compound & case & functional & remark & segregation energy from the same sort of site in bulk RuAl (negative if bound) (most stable site) [eV] \\
\hline
Ru substituting for Al at the Σ9 (221)[1-10] symmetric tilt grain boundary in CsCl-type RuAl & 1.25 solute atoms per nm² & DFT (r2SCAN) & not checked against measurements & -0.22 \\